Simulation summary

Nb3SeS (space group Cmcm) by MACE-MPA-0 (machine-learned potential) (remark: doubtful: it includes the strain energy of another functional's geometry) → energy of mixing from Nb3Se2 and Nb3S2 in the I4/mmm structure -13.97 meV/atom